Relaxed structures from a DFT study of self-trapped holes (a peroxide at charge +2) in amorphous InGaZnO4 of low density (5.53 g/cm³)

They can include metastable forms and reference structures, such as a clean host or a free molecule. Learned potentials proposed many of the starting structures, and made any amorphous part.

A periodic cell (24 Ga, 24 In, 96 O and 24 Zn atoms, charge +2), relaxed in r2SCAN:
168
Lattice="13.0894 0 0 0 13.0894 0 0 0 13.0894" pbc="T T T"
Ga 9.48 2.484 0.062
In 1.26 0.472 0.238
O 9.541 4.297 0.245
O 6.176 4.543 0.248
O 10.039 6.824 0.245
O 7.999 9.307 0.172
Zn 7.476 0.006 0.319
O 7.711 1.974 0.286
In 12.867 10.401 0.421
In 9.613 10.658 0.371
O 11.407 11.996 0.427
Ga 4.397 0.65 0.606
O 1.066 2.692 0.62
Zn 11.818 7.469 0.646
In 2.236 6.426 0.68
O 5.267 7.566 0.686
O 4.359 2.562 0.904
Ga 6.277 2.842 1.145
O 0.14 5.968 1.132
Zn 7.021 8.361 1.438
O 11.165 9.366 1.378
O 10.479 1.826 1.492
O 2.307 8.277 1.482
Ga 5.678 5.846 1.566
Zn 2.553 11.06 1.599
O 8.52 11.988 1.617
O 2.992 12.996 1.616
O 5.905 0.85 1.907
O 3.793 5.432 1.913
In 9.296 5.736 1.932
Zn 4.148 8.6 2.029
O 7.373 6.526 2.062
O 0.231 0.589 2.171
O 0.759 10.556 2.238
In 11.24 0.007 2.278
Ga 0.684 2.387 2.403
Zn 3.861 3.562 2.689
O 6.022 3.779 2.788
O 6.436 9.782 2.754
Ga 10.786 2.883 3.002
O 12.537 3.618 2.96
Ga 7.715 11.129 3.012
O 11.048 6.93 3.074
In 12.85 5.708 3.247
Zn 1.573 8.739 3.218
O 3.28 10.059 3.154
O 2.241 2.403 3.411
O 9.693 4.253 3.379
In 11.034 9.461 3.439
Zn 2.582 0.455 3.515
O 4.889 7.453 3.454
Ga 5.696 0.442 3.646
O 11.574 11.534 3.646
O 9.025 10.072 3.735
Zn 3.417 6.248 3.83
Ga 0.282 11.301 3.849
O 1.484 6.738 3.938
O 11.03 1.338 4.01
Ga 5.98 8.694 4.208
O 7.164 12.5 4.173
O 4.202 12.81 4.403
Ga 6.412 3.443 4.561
O 3.694 4.352 4.599
O 0.365 9.568 4.627
O 1.571 12.258 4.7
O 5.548 1.831 4.944
Ga 10.729 6.768 4.962
O 8.008 2.579 5.059
O 7.393 7.981 5.104
In 3.497 10.934 5.066
Zn 2.311 3.173 5.349
O 12.194 5.699 5.336
O 10.545 8.583 5.313
Ga 8.755 9.193 5.345
O 9.168 6.031 5.45
O 5.22 9.772 5.522
In 7.951 0.596 5.727
In 9.248 4.047 5.722
O 6.274 4.967 5.652
Ga 11.239 1.291 5.838
Zn 1.453 6.389 5.954
O 3.49 6.664 6.037
Ga 4.482 5.104 6.152
O 10.965 3.09 6.266
O 2.569 1.638 6.42
Ga 0.853 9.548 6.432
O 9.813 0.323 6.483
In 4.468 0.847 6.537
O 1.328 4.434 6.635
O 2.711 9.584 6.641
In 7.431 6.521 6.678
Zn 4.329 8.29 6.698
O 8.22 10.256 6.697
O 12.729 1.006 6.826
Zn 6.403 10.83 6.783
In 1.38 12.985 6.802
O 0.494 7.822 6.915
O 3.367 12.135 6.992
O 6.43 12.877 6.977
In 12.398 4.283 7.095
O 0.21 11.095 7.252
O 4.217 4.075 7.597
O 8.484 4.631 7.728
O 5.803 7.487 7.809
O 8.824 7.514 7.877
Ga 12.386 7.657 8.235
Zn 9.166 9.384 8.21
Zn 2.421 4.142 8.319
O 11.745 5.894 8.32
O 5.302 10.195 8.269
Zn 9.626 0.262 8.434
O 11.237 9.085 8.581
In 3.329 10.718 8.556
In 11.721 11.218 8.646
O 4.943 1.366 8.672
O 8.111 1.448 8.676
Ga 6.566 0.468 8.774
O 9.582 11.342 8.814
Zn 12.841 1.323 8.852
In 9.68 5.978 8.908
O 1.434 0.264 9.056
O 12.315 3.163 9.08
Ga 6.123 8.768 9.099
Zn 8.148 3.346 9.207
Zn 5.037 3.414 9.196
O 11.334 0.174 9.364
O 1.787 5.511 9.507
O 1.858 10.015 9.828
O 7.75 9.188 9.873
In 3.158 1.139 10.009
O 13.087 7.594 9.958
O 6.648 12.241 10.038
O 3.218 3.222 10.059
Zn 13.063 5.61 10.135
O 3.643 12.138 10.238
O 6.569 3.655 10.273
O 9.673 4.305 10.315
In 8.401 11.144 10.515
Ga 11.247 3.309 10.589
O 10.195 7.034 10.701
O 4.983 8.952 10.66
O 12.289 10.964 10.689
In 1.207 11.797 10.739
In 11.563 8.828 10.806
Ga 2.965 5.473 10.893
Zn 1.486 8.47 10.934
O 4.79 5.808 11.033
Ga 5.202 11.779 11.153
O 12.123 4.669 11.542
Ga 6.378 4.97 11.537
O 7.837 6.125 11.527
O 9.874 9.786 11.504
In 11.188 12.979 11.536
O 0.157 0.411 11.578
O 5.526 9.987 11.582
O 10.548 1.972 11.68
In 8.503 8.114 11.657
O 2.661 7.234 11.777
Ga 9.693 5.532 11.928
Zn 4.617 7.575 11.976
O 9.072 12.392 12.03
O 3.063 1.097 12.192
O 2.192 4.734 12.434
O 12.914 8.603 12.45
Zn 2.929 3.004 12.711
O 5.595 12.717 12.684
O 1.556 11.398 12.858
Zn 0.215 4.312 13.003

A periodic cell (24 Ga, 24 In, 96 O and 24 Zn atoms, charge +2), relaxed in HSE06:
168
Lattice="13.0894 0 0 0 13.0894 0 0 0 13.0894" pbc="T T T"
Ga 9.475 2.474 0.067
In 1.26 0.478 0.218
O 9.513 4.285 0.233
O 6.166 4.559 0.242
O 10.042 6.791 0.246
O 8.032 9.27 0.17
O 7.703 1.977 0.31
In 9.589 10.677 0.337
Zn 7.384 0.029 0.408
In 12.838 10.41 0.44
O 11.391 11.997 0.447
Ga 4.369 0.654 0.588
O 1.092 2.695 0.595
In 2.25 6.434 0.71
Zn 11.798 7.466 0.673
O 5.273 7.58 0.7
O 4.367 2.56 0.859
Ga 6.262 2.861 1.128
O 0.174 5.973 1.143
Zn 7.04 8.349 1.441
O 11.13 9.382 1.394
O 10.479 1.818 1.494
O 2.328 8.275 1.506
Ga 5.676 5.864 1.552
Zn 2.525 11.064 1.605
O 8.445 11.948 1.577
O 2.979 12.994 1.606
O 5.869 0.827 1.903
O 3.808 5.439 1.923
In 9.294 5.705 1.922
O 0.255 0.613 2.144
O 7.378 6.504 2.061
Zn 4.159 8.616 2.055
O 0.737 10.544 2.246
In 11.3 0.029 2.273
Ga 0.713 2.406 2.375
Zn 3.869 3.566 2.685
O 6.004 3.737 2.796
O 6.432 9.761 2.761
O 12.551 3.62 2.93
Ga 10.802 2.883 2.992
O 11.042 6.847 3.026
Ga 7.678 11.132 3.006
In 12.86 5.697 3.246
Zn 1.583 8.732 3.236
O 3.269 10.079 3.169
O 2.253 2.413 3.402
O 9.685 4.226 3.365
In 10.978 9.54 3.425
Zn 2.572 0.453 3.511
O 4.88 7.461 3.474
Ga 5.678 0.445 3.646
O 11.595 11.557 3.65
O 8.996 10.125 3.766
Zn 3.426 6.237 3.851
O 1.484 6.718 3.945
Ga 0.294 11.276 3.871
O 11.068 1.344 3.998
Ga 5.978 8.686 4.221
O 7.158 12.521 4.154
O 4.194 12.808 4.408
Ga 6.399 3.44 4.572
O 3.705 4.349 4.624
O 0.402 9.569 4.656
O 1.565 12.262 4.706
Ga 10.716 6.746 4.903
O 5.554 1.816 4.958
O 7.995 2.59 5.078
O 7.394 7.968 5.102
In 3.499 10.935 5.074
O 10.528 8.566 5.23
O 12.186 5.704 5.325
Ga 8.745 9.183 5.339
Zn 2.32 3.173 5.366
O 9.172 6.01 5.441
O 5.221 9.777 5.519
In 7.938 0.607 5.707
In 9.254 4.035 5.728
O 6.27 4.958 5.672
Ga 11.246 1.296 5.826
Zn 1.462 6.39 5.966
O 3.5 6.665 6.053
O 10.984 3.1 6.241
Ga 4.483 5.105 6.178
O 2.572 1.619 6.413
O 9.796 0.359 6.458
In 4.465 0.835 6.537
Ga 0.871 9.55 6.457
O 1.317 4.433 6.659
In 7.447 6.511 6.674
Zn 4.339 8.294 6.716
O 2.724 9.598 6.662
O 8.214 10.216 6.706
O 12.721 0.977 6.82
Zn 6.407 10.826 6.79
In 1.378 12.981 6.803
O 0.509 7.827 6.939
O 3.362 12.136 6.995
O 6.445 12.875 6.968
In 12.392 4.297 7.089
O 0.209 11.089 7.266
O 4.208 4.092 7.624
O 8.515 4.623 7.729
O 5.829 7.484 7.81
O 8.838 7.484 7.87
Ga 12.397 7.658 8.248
Zn 9.177 9.358 8.207
O 11.758 5.896 8.326
O 5.288 10.172 8.261
Zn 9.636 0.266 8.409
Zn 2.421 4.141 8.356
O 11.243 9.077 8.582
In 3.334 10.733 8.563
In 11.719 11.21 8.646
O 4.953 1.349 8.654
O 8.117 1.447 8.692
Ga 6.578 0.466 8.763
Zn 12.825 1.314 8.84
O 9.595 11.339 8.78
In 9.697 5.969 8.907
O 1.427 0.242 9.063
O 12.291 3.155 9.069
Ga 6.134 8.768 9.095
Zn 8.143 3.35 9.212
Zn 5.014 3.384 9.214
O 11.331 0.159 9.364
O 1.806 5.519 9.538
O 7.761 9.195 9.857
O 1.884 10.041 9.852
In 3.156 1.097 9.993
O 13.084 7.604 9.974
O 6.674 12.238 10.024
O 3.202 3.153 10.067
Zn 13.067 5.615 10.134
O 3.683 12.138 10.218
O 6.559 3.682 10.268
O 9.68 4.319 10.324
In 8.432 11.152 10.479
Ga 11.251 3.315 10.597
O 10.182 7.035 10.698
O 5.034 8.972 10.678
O 12.284 10.944 10.669
In 1.168 11.791 10.742
In 11.553 8.824 10.809
Ga 2.961 5.569 10.926
O 4.787 5.846 11.043
Zn 1.466 8.503 10.958
Ga 5.231 11.785 11.138
O 12.161 4.647 11.534
Ga 6.367 4.991 11.53
O 7.823 6.144 11.531
O 9.87 9.78 11.488
In 11.174 12.988 11.531
O 0.132 0.391 11.586
In 8.503 8.123 11.631
O 5.556 9.998 11.565
O 10.544 1.979 11.684
O 2.661 7.285 11.812
Ga 9.658 5.535 11.929
Zn 4.624 7.614 11.993
O 9.123 12.373 11.988
O 3.043 1.075 12.177
O 2.229 4.767 12.445
O 12.874 8.625 12.468
Zn 2.943 3.003 12.636
O 5.572 12.728 12.67
O 1.516 11.4 12.859
Zn 0.248 4.33 13.002

A periodic cell (24 Ga, 24 In, 96 O and 24 Zn atoms, charge +1, net moment 1 μB), relaxed in r2SCAN:
168
Lattice="13.0894 0 0 0 13.0894 0 0 0 13.0894" pbc="T T T"
Ga 9.475 2.482 0.071
O 7.97 9.334 0.121
In 1.261 0.498 0.219
Zn 7.454 0.012 0.308
O 7.703 1.978 0.296
O 9.53 4.295 0.251
O 6.169 4.574 0.254
O 10.058 6.814 0.262
In 12.857 10.417 0.42
In 9.598 10.663 0.35
O 11.388 12.005 0.436
Ga 4.374 0.681 0.624
O 1.123 2.724 0.598
Zn 11.834 7.468 0.642
O 5.215 7.631 0.634
In 2.279 6.471 0.7
O 4.361 2.594 0.839
Ga 6.266 2.863 1.136
O 0.176 5.987 1.124
Zn 6.975 8.4 1.382
O 11.15 9.375 1.351
O 10.467 1.834 1.508
Ga 5.641 5.928 1.49
O 2.293 8.312 1.52
Zn 2.534 11.075 1.611
O 8.499 11.996 1.595
O 2.978 13.01 1.635
O 5.864 0.873 1.942
O 3.804 5.447 1.929
In 9.272 5.741 1.922
O 7.352 6.561 2.015
Zn 4.146 8.652 2.028
O 0.231 0.625 2.145
O 0.738 10.578 2.246
In 11.261 0.018 2.285
Ga 0.722 2.412 2.377
Zn 3.875 3.561 2.666
O 6.438 9.797 2.733
O 6.005 3.72 2.807
O 12.558 3.625 2.941
Ga 10.803 2.898 3.006
Ga 7.724 11.132 2.999
O 11.102 6.962 3.08
In 12.881 5.709 3.231
O 3.275 10.091 3.175
Zn 1.592 8.739 3.257
O 2.262 2.408 3.413
O 9.738 4.298 3.379
O 4.887 7.467 3.434
In 11.066 9.453 3.411
Zn 2.58 0.452 3.542
Ga 5.696 0.423 3.667
O 9.048 10.057 3.676
O 11.581 11.535 3.658
Zn 3.452 6.224 3.858
O 1.511 6.717 3.944
Ga 0.287 11.292 3.878
O 11.046 1.349 4.014
Ga 6.01 8.684 4.177
O 7.169 12.477 4.186
O 4.204 12.807 4.445
Ga 6.417 3.421 4.569
O 3.747 4.301 4.625
O 0.388 9.556 4.642
O 1.574 12.255 4.72
O 5.652 1.766 5.031
O 8.059 2.606 5.007
Ga 10.79 6.768 4.963
O 7.446 7.959 5.029
In 3.505 10.921 5.113
O 12.25 5.691 5.338
O 10.585 8.585 5.296
Ga 8.797 9.179 5.287
Zn 2.358 3.146 5.389
O 9.24 6.037 5.504
O 5.247 9.757 5.483
In 7.913 0.647 5.721
O 6.3 4.943 5.667
Ga 11.245 1.283 5.846
In 9.271 4.048 5.753
Zn 1.445 6.357 5.958
O 3.487 6.611 6.011
Ga 4.508 5.073 6.189
O 11 3.092 6.256
O 2.592 1.582 6.421
O 9.779 0.373 6.493
Ga 0.871 9.529 6.459
In 4.476 0.76 6.575
In 7.455 6.537 6.645
Zn 4.324 8.253 6.624
O 2.73 9.526 6.637
O 8.29 10.243 6.637
O 1.363 4.407 6.694
Zn 6.48 10.829 6.696
O 12.735 0.974 6.826
In 1.392 12.932 6.846
O 0.493 7.801 6.926
O 6.472 12.865 7.007
In 12.428 4.266 7.114
O 3.361 12.059 7.067
O 0.161 11.072 7.219
O 4.231 4.063 7.644
O 5.826 7.485 7.662
O 8.508 4.587 7.751
O 8.812 7.497 7.915
Ga 12.386 7.644 8.248
Zn 9.13 9.368 8.198
O 5.44 10.293 8.191
O 11.754 5.878 8.323
Zn 9.595 0.241 8.437
Zn 2.452 4.135 8.413
O 11.226 9.065 8.588
In 11.701 11.192 8.648
O 4.952 1.311 8.698
In 3.449 10.537 8.682
Ga 6.556 0.386 8.831
Zn 12.822 1.305 8.848
O 8.085 1.408 8.784
O 9.543 11.31 8.814
In 9.69 5.952 8.914
Ga 6.001 8.743 9.035
O 1.406 0.247 9.063
O 12.316 3.147 9.09
Zn 5.023 3.348 9.242
O 11.311 0.151 9.348
Zn 8.13 3.327 9.254
O 1.86 5.556 9.555
O 1.721 10.046 9.741
O 7.612 9.15 9.9
In 3.17 1.044 10.001
O 13.083 7.584 9.969
O 4.424 8.726 10.006
O 3.206 3.111 10.091
O 6.587 12.184 10.13
Zn 0.032 5.613 10.161
O 6.545 3.702 10.298
O 9.684 4.298 10.341
O 3.619 12.066 10.292
In 8.354 11.106 10.512
Ga 11.264 3.309 10.611
O 10.19 7.024 10.707
O 12.24 10.971 10.708
In 1.177 11.802 10.728
In 11.545 8.816 10.813
Ga 3.025 5.74 10.942
Zn 1.476 8.536 10.9
O 4.831 5.993 11.086
Ga 5.149 11.693 11.279
O 12.175 4.656 11.542
Ga 6.338 5.042 11.543
O 7.848 6.122 11.549
O 9.838 9.767 11.473
In 11.165 12.967 11.527
O 0.13 0.417 11.574
In 8.457 8.113 11.614
O 10.546 1.97 11.692
O 5.25 9.955 11.835
Ga 9.681 5.538 11.94
O 2.647 7.388 11.85
Zn 4.594 8.047 11.854
O 9.063 12.377 12.008
O 3.052 1.077 12.19
O 2.265 4.813 12.408
O 12.894 8.62 12.449
Zn 2.981 3.035 12.53
O 5.582 12.764 12.714
O 1.538 11.413 12.855
Zn 0.295 4.344 12.991

A periodic cell (24 Ga, 24 In, 96 O and 24 Zn atoms, charge +1, net moment 1 μB), relaxed in HSE06:
168
Lattice="13.0894 0 0 0 13.0894 0 0 0 13.0894" pbc="T T T"
Ga 9.463 2.463 0.073
O 8.008 9.306 0.11
In 1.248 0.501 0.211
O 9.482 4.277 0.23
O 6.148 4.614 0.241
O 7.681 1.987 0.34
O 10.067 6.769 0.265
In 9.582 10.695 0.302
In 12.834 10.421 0.439
Zn 7.289 0.056 0.521
O 11.385 12.007 0.46
Ga 4.334 0.681 0.617
O 1.131 2.723 0.59
O 5.223 7.656 0.637
In 2.284 6.477 0.714
Zn 11.817 7.466 0.664
O 4.381 2.584 0.823
Ga 6.255 2.923 1.105
O 0.203 5.987 1.135
Zn 7 8.399 1.374
O 11.115 9.388 1.353
O 10.458 1.821 1.511
Ga 5.632 5.969 1.481
O 2.313 8.302 1.54
Zn 2.503 11.083 1.626
O 8.434 11.961 1.564
O 2.952 13.014 1.637
O 5.827 0.793 1.946
O 3.815 5.454 1.931
In 9.262 5.707 1.903
O 7.356 6.548 2.009
Zn 4.154 8.666 2.045
O 0.242 0.644 2.13
In 11.305 0.03 2.285
O 0.716 10.556 2.259
Ga 0.737 2.425 2.365
Zn 3.886 3.567 2.675
O 6.436 9.778 2.735
O 5.996 3.673 2.814
O 12.563 3.628 2.92
Ga 10.809 2.897 2.994
O 11.102 6.906 3.042
Ga 7.699 11.127 2.999
In 12.885 5.702 3.231
O 3.267 10.106 3.189
Zn 1.601 8.732 3.272
O 2.265 2.414 3.411
O 9.724 4.275 3.355
O 4.89 7.465 3.434
In 11.014 9.503 3.386
Zn 2.568 0.45 3.551
Ga 5.681 0.409 3.683
O 9.025 10.09 3.698
O 11.594 11.542 3.659
Zn 3.457 6.22 3.867
O 1.51 6.698 3.95
Ga 0.293 11.265 3.902
O 11.073 1.355 4.004
Ga 6.01 8.674 4.181
O 7.171 12.486 4.18
O 4.194 12.8 4.463
Ga 6.413 3.412 4.579
O 3.752 4.301 4.641
O 0.432 9.557 4.677
O 1.564 12.256 4.729
Ga 10.771 6.747 4.911
O 5.649 1.754 5.034
O 8.049 2.61 5.036
O 7.447 7.95 5.026
In 3.504 10.916 5.125
O 10.571 8.568 5.224
O 12.235 5.694 5.328
Ga 8.791 9.168 5.282
Zn 2.36 3.145 5.402
O 9.234 6.013 5.487
O 5.247 9.758 5.471
In 7.913 0.647 5.711
O 6.3 4.932 5.679
Ga 11.256 1.29 5.834
In 9.272 4.036 5.772
Zn 1.454 6.362 5.964
O 3.502 6.614 6.015
O 11.015 3.102 6.238
Ga 4.512 5.076 6.199
O 2.601 1.571 6.419
O 9.775 0.401 6.471
Ga 0.895 9.532 6.487
In 4.475 0.748 6.579
In 7.466 6.534 6.639
Zn 4.336 8.256 6.641
O 8.286 10.211 6.64
O 1.349 4.409 6.703
O 2.749 9.536 6.665
Zn 6.485 10.827 6.694
O 12.739 0.96 6.812
In 1.397 12.932 6.853
O 0.513 7.806 6.95
O 6.482 12.872 7
In 12.42 4.282 7.107
O 3.357 12.061 7.071
O 0.174 11.068 7.244
O 4.228 4.085 7.66
O 5.851 7.489 7.663
O 8.536 4.58 7.756
O 8.83 7.469 7.901
Zn 9.141 9.346 8.193
O 5.432 10.287 8.174
O 11.763 5.882 8.326
Ga 12.395 7.645 8.255
Zn 9.611 0.246 8.416
Zn 2.454 4.149 8.424
O 11.235 9.059 8.587
In 11.703 11.185 8.648
O 4.958 1.304 8.69
In 3.463 10.553 8.698
Ga 6.567 0.391 8.823
Zn 12.814 1.305 8.83
O 8.094 1.405 8.788
O 9.562 11.309 8.776
In 9.704 5.947 8.914
Ga 6.009 8.753 9.03
O 1.409 0.249 9.073
O 12.293 3.145 9.08
Zn 5.016 3.335 9.246
O 11.321 0.139 9.337
Zn 8.134 3.327 9.26
O 1.862 5.551 9.579
O 1.757 10.067 9.775
O 7.629 9.164 9.876
In 3.168 1.033 10
O 13.081 7.592 9.98
O 4.456 8.764 10.022
O 3.211 3.085 10.104
O 6.617 12.187 10.118
Zn 0.026 5.617 10.159
O 6.543 3.723 10.291
O 9.69 4.308 10.345
O 3.654 12.084 10.278
In 8.391 11.119 10.473
Ga 11.265 3.311 10.617
O 10.183 7.021 10.703
O 12.247 10.957 10.686
In 1.154 11.802 10.733
In 11.545 8.813 10.813
Zn 1.467 8.549 10.917
Ga 3.02 5.761 10.96
O 4.824 6.007 11.077
Ga 5.177 11.71 11.26
O 9.841 9.752 11.446
O 12.199 4.636 11.537
Ga 6.332 5.067 11.525
O 7.838 6.145 11.543
In 11.17 12.97 11.513
O 0.117 0.403 11.58
In 8.461 8.124 11.58
O 10.543 1.974 11.694
O 5.274 9.971 11.812
Ga 9.653 5.536 11.936
O 2.642 7.399 11.867
Zn 4.59 8.049 11.856
O 9.16 12.345 11.943
O 3.026 1.071 12.189
O 2.285 4.827 12.425
Zn 2.982 3.033 12.512
O 12.864 8.636 12.464
O 5.541 12.776 12.705
O 1.502 11.418 12.862
Zn 0.31 4.357 12.995

A periodic cell (24 Ga, 24 In, 96 O and 24 Zn atoms), relaxed in r2SCAN:
168
Lattice="13.0894 0 0 0 13.0894 0 0 0 13.0894" pbc="T T T"
Ga 9.465 2.513 0.09
O 7.911 9.399 0.079
In 1.238 0.543 0.166
Zn 7.404 0.01 0.287
O 7.706 1.991 0.332
O 9.534 4.329 0.27
O 6.186 4.631 0.321
O 10.073 6.851 0.272
In 9.589 10.7 0.366
O 11.368 12.045 0.43
Ga 4.383 0.662 0.549
In 12.841 10.461 0.452
O 1.141 2.768 0.584
In 2.326 6.441 0.723
Zn 11.854 7.505 0.664
O 5.286 7.632 0.668
O 4.386 2.596 0.761
Ga 6.253 2.877 1.143
O 0.19 6.023 1.159
Zn 2.757 10.996 1.221
Zn 7.041 8.411 1.401
O 11.168 9.4 1.401
O 10.49 1.888 1.519
O 2.378 8.263 1.514
Ga 5.663 5.982 1.59
O 8.47 11.998 1.606
O 2.969 13.016 1.551
O 5.848 0.871 1.922
O 3.818 5.428 1.957
In 9.319 5.767 1.951
Zn 4.232 8.783 2.007
O 0.242 0.672 2.122
O 7.411 6.59 2.069
O 0.942 10.62 2.132
In 11.273 0.074 2.272
Ga 0.763 2.448 2.364
Zn 3.876 3.554 2.645
O 5.971 3.698 2.848
O 6.493 9.773 2.78
Ga 10.846 2.934 3.028
O 12.605 3.657 2.966
Ga 7.738 11.149 3.047
O 11.09 6.967 3.104
Zn 1.674 8.789 3.223
O 3.293 10.038 3.229
In 12.907 5.754 3.282
Zn 2.609 0.415 3.428
O 2.315 2.425 3.391
O 9.753 4.306 3.402
O 4.952 7.419 3.38
In 11.102 9.482 3.485
O 11.659 11.56 3.557
Ga 5.694 0.442 3.657
Ga 0.378 11.323 3.719
O 9.074 10.112 3.772
Zn 3.482 6.258 3.879
O 11.072 1.38 4.028
O 1.548 6.741 4.009
Ga 6.003 8.654 4.203
O 7.173 12.52 4.193
O 4.2 12.827 4.421
O 0.303 9.578 4.529
Ga 6.386 3.447 4.624
O 3.753 4.373 4.691
O 1.572 12.295 4.674
Ga 10.735 6.761 4.983
O 5.643 1.77 5.062
O 8.025 2.619 5.064
O 7.407 7.964 5.137
In 3.515 10.932 5.082
O 12.195 5.686 5.347
O 10.556 8.579 5.338
Zn 2.371 3.185 5.377
Ga 8.77 9.186 5.354
O 9.172 6.037 5.497
O 5.254 9.757 5.487
O 6.288 4.966 5.737
In 7.848 0.653 5.795
In 9.249 4.06 5.78
Ga 11.218 1.312 5.865
Zn 1.554 6.43 6.029
O 3.578 6.723 6.116
O 10.977 3.115 6.3
Ga 4.499 5.119 6.277
O 2.572 1.641 6.431
Ga 0.805 9.572 6.358
O 9.752 0.387 6.488
In 4.464 0.823 6.609
O 2.646 9.604 6.583
O 1.38 4.461 6.704
O 8.217 10.219 6.721
O 12.715 1.029 6.844
In 7.435 6.547 6.765
Zn 4.419 8.364 6.807
Zn 6.399 10.79 6.786
In 1.354 12.991 6.767
O 0.462 7.846 6.887
O 3.335 12.128 7.013
O 6.414 12.792 7.044
In 12.44 4.293 7.102
O 0.128 11.113 7.168
O 4.238 4.096 7.733
O 8.5 4.581 7.797
O 8.92 7.482 7.884
O 5.871 7.473 7.968
O 5.136 9.999 8.098
Ga 12.4 7.673 8.25
Zn 9.14 9.362 8.248
O 11.784 5.895 8.339
Zn 9.57 0.257 8.44
Zn 2.426 4.096 8.447
O 11.244 9.096 8.591
In 3.275 10.722 8.595
In 11.684 11.239 8.608
O 4.923 1.264 8.708
O 8.018 1.356 8.772
O 9.554 11.34 8.82
Ga 6.49 0.304 8.915
Zn 12.859 1.323 8.903
In 9.718 5.941 8.94
O 1.436 0.225 9.021
O 12.348 3.177 9.115
O 11.297 0.204 9.329
Zn 8.103 3.283 9.257
Ga 6.023 8.847 9.26
Zn 4.967 3.684 9.481
O 1.846 5.575 9.549
O 1.718 10.005 9.752
O 7.761 9.183 9.859
In 3.237 1.002 10.007
O 13.076 7.598 9.983
O 3.138 3.074 10.131
Zn 0.02 5.612 10.143
O 6.489 11.992 10.083
O 6.631 3.589 10.431
O 9.704 4.32 10.366
O 3.56 11.996 10.35
In 8.346 11.169 10.52
Ga 11.281 3.324 10.633
O 4.81 5.512 10.738
O 10.199 7.053 10.72
O 12.221 11.016 10.656
In 1.139 11.836 10.679
In 11.551 8.866 10.803
O 5.139 9.471 10.785
Ga 3.035 5.774 10.921
Zn 1.424 8.541 10.979
O 0.091 0.538 11.497
O 9.867 9.805 11.52
Ga 4.891 11.309 11.549
In 11.157 13.005 11.511
O 12.176 4.687 11.563
Ga 6.381 5.011 11.598
O 7.848 6.151 11.562
In 8.489 8.14 11.627
O 10.525 2.002 11.705
O 2.775 7.438 11.798
Ga 9.694 5.562 11.954
O 9.06 12.423 12.016
O 3.042 1.08 12.16
Zn 4.345 8.561 12.291
Zn 3.002 3.055 12.428
O 2.266 4.865 12.4
O 12.913 8.664 12.45
O 5.59 12.739 12.613
O 1.378 11.515 12.743
Zn 0.298 4.385 13.006
O 4.116 10.365 13.062
